Crystal & Space group & Theory & Frequency of the lowest Γ-point optical mode (negative values denote imaginary frequencies) [cm-1] \\
\hline
rhombohedral ZrTi$_{4}$N$_{5}$ & R-3m, #166 & MACE-MPA-0 (machine-learned potential) & 111.5 \\